First-principles data

Formula, Space group, System, Method, Remark, Result
HfZrO4, Pc, "Si_Hf center, polar orthorhombic phase, Hf and Zr in alternate (001) planes, charge +1, spin 1/2, about C1 symmetry, nucleus: O with 1 Hf at 2.04 Å, 1 Zr at 2.14 Å and 1 O at 2.31 Å, with the most spin", DFT-HSE06, -, ¹⁷O HFC principal value A_ii (lowest in magnitude) 66.2 MHz; ¹⁷O principal hyperfine coupling constant (middle by magnitude) 68.2 MHz; ¹⁷O HFC principal value A_ii (greatest in magnitude) -265 MHz; core-polarization contribution to the ¹⁷O isotropic hyperfine coupling constant 95.5 MHz
"zirconium-doped HfO2, antipolar orthorhombic phase (Pbca), dopant concentration 75% of cation sites", -, "stress-free, one quasi-random Zr24Hf8O64 cell", DFT-PBEsol, -, shortest pseudocubic lattice parameter 5.014 Å; intermediate edge length of the pseudocubic cell 5.065 Å; longest pseudocubic axis 5.241 Å
monoclinic ZrO2, P21/c, La_Zr center, DFT-HSE06, -, distance between La and its nearest neighbor O in the +1 charge state 2.25 Å; La dopant offset from the lattice site at q = +1 0.21 Å; distance between La and its nearest neighbor O in the -1 charge state 2.25 Å; La dopant offset from the lattice site at q = -1 0.10 Å
gaseous SiCl2(OMe2), -, name: dichloro(dimethyl ether)silicon, ωB97M-V//ωB97X-D3(BJ), -, Si 3s AO contribution to the ionized MO (vertical ionization) 34 %; Cl 3p AO contribution to the ionized MO (vertical ionization) 31 %; Si 3p AO contribution to the ionized MO (vertical ionization) 29 %; √⟨r²⟩ of the orbital emptied upon vertical ionization 1.9 Å
bare ruthenium(0001), -, "reaction Hf(NEtMe)4 → Hf(NEtMe)3* + NEtMe* (Hf(NEtMe)4 = tetrakis(ethylmethylamido)hafnium) at a full inhibitor layer of 3-hexyne (bound by hexyne → C6H9* + ½ H2; 3.2 per nm²), less one molecule per cell,, 1.57 nm² cell, gas at 10 Pa", transition-state theory on rev-vdW-DF2//r²SCAN+rVV10, "not checked against measurements; a structure isn't fully relaxed; from a constrained structure, not a true saddle; with estimated vibrations", "lg(k/s⁻¹) for the reaction starting from the adsorbed state, 250 °C -13.2"
gas-phase reaction Al(C2H5)2(EtCp) → Al(EtCp) + CH3CH2CH2CH3, -, -, r²SCAN-D4//PBE0-D3(BJ), not checked against measurements, Δ_rH(298 K) 34.7 kJ mol⁻¹
O-site N dopant in a-InGaZnO4, -, "charge 0, with N bonded to Ga at 1.90 Å, Zn at 1.99 Å, In at 2.18 Å", DFT-r2SCAN, a learned potential made the glass, atoms-in-molecules (AIM) charge on that nitrogen atom -1.12 e
the gas-phase dissociation HfCp2(OMe)2 → HfCp(OMe)2 + Cp, -, -, PBE0-D3(BJ)//ωB97X-D3(BJ), not checked against measurements, BDE(0 K) 3.52 eV
bare Cu(111), -, "ordered monolayer of the carboxylic acid C12H25NO2 (R-COOH → RCOO* + ½ H2, R = 11-aminoundecyl), 5.21 molecules per nm², 2 per cell", rev-vdW-DF2, this kind of calculation missed its lab check; such changes were mostly too negative, WF shift vs. uncoated substrate -0.66 eV
t-Hf0.5Zr0.5O2:Sc (P42/nmc) with 6.25% Sc on the cation sublattice and 1.56% charge-compensating V_O on the O sublattice, -, "clamped to the polar phase's (111) plane at +2% biaxial strain, in its own lowest orientation, one quasi-random Hf15Zr15Sc2O63 cell", r²SCAN+rVV10, "not checked against measurements; the tetragonal cell is distorted, and is tetragonal only on average", ε_∞ (mean) 4.85
Ga2O3 (amorphous), -, "H atom (neighbours Ga at 1.59 Å (which has 3 O), Ga at 2.02 Å (4 O); nearest O at 2.73 and 2.74 Å) at an O vacancy holding two H (charge +1; as one H on metal and a hydroxyl; the missing O was bonded to 3 Ga; nearest metals Ga at 1.9 Å, Ga at 1.9 Å, Ga at 2.5 Å, Ga at 3.3 Å and Ga at 3.5 Å)", LAK on r²SCAN geometries, a learned potential made the glass; this form is never the stable one in HSE06, l = 0 component of the spin population in the atom's PAW augmentation sphere 0.001 electrons
zinc-blende GaP, F-43m, "C on Ga's site, charge -1, C relaxed off the site, no free-carrier scattering", PBEsol (partly with r²SCAN force constants) + T-matrix and Boltzmann transport, "the same calculation in r2SCAN missed its lab check on dopants that give free carriers; the defect's scattering is probably a little low; from a small supercell, whose images affect the defect strongly", defect concentration at which κ_latt(300 K) is 10% below its defect-free value 3.1e+18 per cm³; defect concentration at which κ_latt(300 K) is 50% below its defect-free value 4.5e+19 per cm³
[WO(O2)2(H2O)2] (solvent: water), -, "pentagonal bipyramidal, singlet, ligand bound by 4 O; ligand, in any protonation state: peroxide", ωB97M-V/SMD//B3LYP-D4 with 12 explicit outer waters, -, total IAO charge of the explicit outer hydration shell 0.23 e
gaseous Si(OMe)2(OAc), -, name: (acetato)dimethoxosilicon, ωB97M-V//ωB97X-D3(BJ), not checked against measurements, adiabatic ionisation energy 5.46 eV
gas-phase reaction WOCl4(py) → WOCl4 + pyridine, -, py: pyridine, a collision-limit estimate on ωB97M(2)//PBE0-D3(BJ), not checked against measurements, upper bound on log10(k∞/s⁻¹) at 200 °C 7.0; upper bound on log10(k∞/s⁻¹) at 300 °C 9.0; upper bound on log10(k∞/s⁻¹) at 400 °C 10.5
clean (111) surface of iridium, -, "Br atom (bonded to 3 Ir of the surface; one of 2 alike) of reacted Br2 (split into 2 × Br (on Ir)), coverage 0.98 per nm²", PBEsol ΔSCF on r²SCAN+rVV10 geometries, not checked against measurements; other products may be lower, "Br 3d5/2 XPS chemical shift referenced to Br bonded to Br in gas-phase Br2, with the work function of the surface without adsorbate added -2.47 eV"
SiF2CH3 on Co/Si-terminated CoSi(100), -, -, rev-vdW-DF2, -, shortest Si–Co bond length between adsorbate and surface 2.25 Å; r(C–H) within the adsorbate 1.10 Å; r(C–Si) within the adsorbate 1.87 Å; r(Si–F) within the adsorbate 1.63 Å
ring-C6 adsorbed on Rh(111), -, ring-C6: a ring of bare carbon atoms, RPBE//rev-vdW-DF2, the same calculation in rev-vdW-DF2 missed its lab check, formation energy with CH4(g) and H2(g) as reference states 12.43 eV
Mo, Im-3m, "cleavage on the (111) plane, cut between atomic planes 0.91 Å apart", DFT-r2SCAN, -, broken-bond density 69.8 per nm²; longitudinal stiffness coefficient C_nnnn along the plane normal n 405 GPa
a-C:H with 36 at.% H (modeled as C96H54), -, "one HCl molecule, at one cell's bottleneck, centred 1.69 Å from the nearest atom of the undisturbed glass, closest contact H to H 2.07 Å", r²SCAN on r²SCAN+rVV10 geometries, "not checked against measurements; the glass is a bond-switching model; for the intact gas, which may also react with the glass", "gas permeation barrier, taken as the maximum insertion energy along the easiest path through the glass with respect to the free gas 2.16 eV; energy barrier for diffusion along the easiest path through the glass (highest point minus lowest-energy site) 2.47 eV"
adsorbed COS on an unsupported MoS2 monolayer, -, "coverage 0.72 per nm², intact", rev-vdW-DF2//r²SCAN+rVV10, not checked against measurements, binding energy to the surface (negative if bound) -0.20 eV
a-InGaZnO (In:Ga:Zn = 10:1:1), -, "O atom (bonded to 3 In; 2.63 Å from the defect) at an O vacancy holding one H (charge +1; as H on metal; the missing O was bonded to 4 In; nearest metals In at 2.2 Å, In at 2.2 Å, In at 2.5 Å, In at 3.1 Å and Zn at 3.4 Å)", LAK on r²SCAN geometries, such values missed their lab check; a learned potential made the glass, electric quadrupole coupling constant C_Q of the O-17 nucleus 4.01 MHz
amorphous In-Ga oxide (In:Ga = 1:5), -, "O atom (neighbours Ga at 1.86 Å (which has 3 O), Ga at 1.90 Å (4 O), Ga at 1.92 Å (4 O); 2.14 Å from the defect) at an O vacancy (charge +1; the missing O was bonded to 1 In and 2 Ga; nearest metals Ga at 1.7 Å, In at 1.9 Å, Ga at 2.3 Å, Ga at 3.2 Å and Ga at 3.4 Å)", HSE06 on r²SCAN geometries, not checked against measurements; a learned potential made the glass; this form is never the stable one in HSE06, isotropic hyperfine interaction constant of the ¹⁷O nucleus -69.1 MHz; principal ¹⁷O HFCC (smallest in magnitude) -57.3 MHz; principal ¹⁷O hyperfine coupling constant of intermediate magnitude -57.9 MHz; principal ¹⁷O HFCC (largest in magnitude) -92.1 MHz
niobium–palladium neutral-atom pair in isolation, -, "lowest electronic state found, head-on collision, by centre-of-mass energy", scalar-relativistic ωB97M-V, not checked against measurements, internuclear separation at closest approach for E = 1 eV 1.842 Å; internuclear separation at closest approach for E = 3 eV 1.744 Å; internuclear separation at closest approach for E = 10 eV 1.573 Å; internuclear separation at closest approach for E = 30 eV 1.375 Å; internuclear separation at closest approach for E = 100 eV 1.133 Å; internuclear separation at closest approach for E = 300 eV 0.912 Å
boron-doped germanium (Fd-3m) with a substitutional dopant concentration of 2.0×10²⁰ cm⁻³ (0.463 at.%), -, "periodic array of neutral dopants, at the undoped r2SCAN lattice, no spin-orbit coupling, conduction band edge taken at L", LAK on r²SCAN geometries, not checked against measurements, E_V − E_F (undoped host with the same number of holes in jellium) 0.150 eV
rock-salt ScN, -, -, optB88-vdW//rev-vdW-DF2, not checked against measurements, "heat of formation at 298 K from solid scandium and N2 gas at 1 bar, with harmonic phonons -2.169 eV per atom"
fcc Cu(111) / 4 atomic planes of CsCl-type RuAl(110) / fcc Cu(111) junction, -, "listed from the bottom up, matched at 18:8:18 surface cells, strained by up to 1.6%, close-packed rows parallel, the two leads aligned", PBEsol + Landauer transport, the same calculation in r2SCAN missed its lab check on sharp joins of pure metals; an idealized interface; its magnetic state is unsure, specific resistance for spin-up electrons 3.45 fΩ m²; AR_↓ 3.45 fΩ m²
aqueous species In(C3H5NO2S)(H2O)4⁺, -, "distorted octahedral, singlet, ligand bound by 1 amine N and 1 thiol S; ligand, in any protonation state: L-cysteinate", B3LYP-D4/C-PCM with no outer waters, -, highest vibrational wavenumber in the harmonic approximation 3804 cm-1
SiH3SiH2SiH2_ad on the mixed Ni–Si termination of NiSi(111) already covered by Si adatoms at an areal density of 2.6 nm⁻², -, 1.16 nm² cell, optB88-vdW//rev-vdW-DF2, the same calculation in rev-vdW-DF2 missed its lab check on clean surfaces, formation energy with SiH4(g) and H2(g) as reference states -0.84 eV; adsorption energy penalty vs. the clean surface (positive = weaker binding) 0.16 eV
"AlMe3 adsorbed on hydroxylated anatase TiO2(001), with 4.7 terminal OH per nm²", -, "coverage 0.78 per nm², reacted: split into AlCH3 (on O) and C2H6 (unbound), 2 Al-C bonds opened and 1 C-C bond formed", rev-vdW-DF2//r²SCAN+rVV10, "not checked against measurements; electrons probably enter the slab's conduction band, so it's sensitive to the cell and method; the real surface's reconstruction is left out; counts from the monomer, though the vapour can be largely dimers; other products may be lower", adsorption energy of the reacted state relative to the gas-phase molecule (negative if exothermic) -2.32 eV
Ir-for-Mo substitution in a freestanding 2H-phase MoTe2 monolayer, -, -, r²SCAN+rVV10 with spin–orbit coupling, such values missed their lab check, (+2/+1) defect level above the top of the valence band -0.43 eV; (+2/+1) defect level below the bottom of the conduction band 1.47 eV; defect level ε(+2/+1) with respect to the vacuum level -5.38 eV; (+1/0) defect level above the top of the valence band 0.18 eV; (+1/0) defect level below the bottom of the conduction band 0.86 eV; defect level ε(+1/0) with respect to the vacuum level -4.77 eV
"indium gallium oxide (amorphous, 3 In per 1 Ga)", -, "O atom (bonded to 3 In; 3.08 Å from the defect) at interstitial H (charge -1; as a hydroxyl; nearest metals Ga at 2.5 Å, In at 2.6 Å, In at 2.9 Å, Ga at 3.0 Å and In at 3.1 Å)", DFT-r2SCAN, "such values missed their lab check; a learned potential made the glass; metals trap two of the electrons, and in HSE06 such forms are almost never as stable as charge +1", electric quadrupole coupling constant C_Q of the O-17 nucleus 3.77 MHz; electric-field-gradient (EFG) asymmetry η 0.39